[DFT-PBEsol] ScGaO3 (C2/m) (remark: doubtful: it includes the strain energy of another functional's geometry): E_form = -2.8 eV per atom
[rVV10] InGaSe2 (R3m) (remark: doubtful: it includes the strain energy of another functional's geometry): E_form = -0.5 eV per atom
[rVV10] orthorhombic tin monoxide (Pmn2₁): E_form = -1.4 eV per atom; vs experiment: SnO (P4/nmm): formation enthalpy = -280.7 kJ/mol (298 K)
[DFT-PBE] rhombohedral In₂PBi (R3m): E_form = 0.0 eV per atom